HISS predicts that CoNi3Pt2Ru (space group Imm2) has an average DOS within approximately ±0.4 eV of the Fermi level of 0.297 states/eV per atom, a spin polarisation near the Fermi level of -20.67 % and a maximum atom-resolved spin moment of 2.419 Bohr magnetons.